Sb4Se3STe2 (Pm) by r2SCAN+D4 -> energy of mixing from Sb2Se2Te and Sb2S2Te in the R3m structure -1.553 meV/atom